- theta-alumina (100) surface, 11.5 Å film: PBEsol calculated smallest direct gap 4.509 eV; vs measured: bulk Al2O3 (α (corundum), R-3c): band gap = 9.0 eV (approximate value)
- CaZn2Sb2 (#164), substitutional aluminum on the zinc site (Al_Zn), 1 in 12: PBE substitution energy 0.44 eV
- TaWMo2Ge4Si4 (Imm2): PET-MAD-S 1.6 (machine-learned potential) energy of mixing from WMoGe2Si2 and TaMoGe2Si2 in the Amm2 structure 1.866 meV/atom
- sodium sulfide (Na2S) (#225), (110)-oriented surface, 15.8 Å film: PBE ionization energy 4.60 eV